Within r2SCAN+rVV10, the band of the Si-Si stretch of Si bonded to two Cl and two Si (mixed with the symmetric Si-Cl stretch of Cl bonded to Si; the higher in wavenumber of 2 such; one mode per cell) at the reacting site after the step SiCl2(g) → SiCl2* (at the two atoms of one dimer (bare Si and bare Si)) on clean Si(001)-2×1 (2.4 nm² cell) (remark: the product may have lower forms) is found to have a mean length of the stretching bonds of 2.315 Å, a Cartesian force constant between the bond's two atoms (along the bond) of 8.8 eV/Å² and a share of the named motion in the band of 49 %.
Within rev-vdW-DF2, the band of the Si-O stretch of OH bonded to Hf and Si (mixed with the motion of the slab's own bonds; one mode per cell) at the reacting site before the step Hf-O-H* + SiCl4 → Hf-O-SiCl3* + HCl (earlier: HfCl4 binds at O-H and loses Cl as HCl, then H2O replaces the grafted group's Cl with OH, releasing HCl (three times)) on α-cristobalite SiO2(101) slab bearing 4.9 single silanols (≡Si-OH) per square nanometer of surface (simulation cell of 1.6 nm²) is found to have a mean length of the stretching bonds of 1.682 Å.